Within r²SCAN+D3(BJ), C4H10Se (space group P1) (+1% biaxial strain in the (010) plane) is found to have a harmonic average of the effective mass of holes over crystal directions of 4.047 m0. hexagonal strontium nickelate (+2.4% biaxial strain in the (11-20) plane, other dimensions held) was studied in GGA-PBEsol (remark: doubtful), where its harmonic average of the effective mass of holes over crystal directions equals 3.389 m0. C4H12Br4FeAs (space group F-43m, #216) (+4.5% shear strain between [001] and [110]) was studied in r²SCAN+D3(BJ), where its harmonic average of the effective mass of holes over crystal directions equals 1.135 m0, its largest local magnetic moment (spin contribution) equals 3.858 μ_B, its strain-induced change in total energy equals 0.456 meV atom⁻¹ and its shear stress σs equals 0.214 GPa. HfTi3O8 (space group Immm) (+1.6% uniaxial strain along [100], other dimensions held) was studied in GGA-PBEsol, where its harmonic average of the effective mass of holes over crystal directions equals 2.212 m0, its strain-induced change in total energy equals 4.136 meV atom⁻¹ and its uniaxial stress (tension positive) equals 7.507 GPa. Within GGA-PBEsol, Rb3KZn2Pb2 (space group Pm) (-1.5% biaxial strain in the (001) plane) (remark: doubtful: the gap is so narrow that the bands may be inverted) is found to have a harmonic average of the effective mass of holes over crystal directions of 1.050 m0. Ba2Y2O5 (space group P2_1/c, #14) was studied in DFT-LDA (remark: doubtful), where its harmonic average of the effective mass of holes over crystal directions equals 5.540 m0. LaCuOS (lanthanum copper oxysulfide) (space group P4/nmm, #129) (on the lattice of LaCuOSe) was studied in r²SCAN, where its harmonic average of the effective mass of holes over crystal directions equals 0.981 m0. OF2 (oxygen difluoride) (space group Pnma, #62) was studied in r²SCAN+D3(BJ) (remark: doubtful: the pseudopotential, basis or grid may have caused an error), where its harmonic average of the effective mass of holes over crystal directions equals 4.802 m0.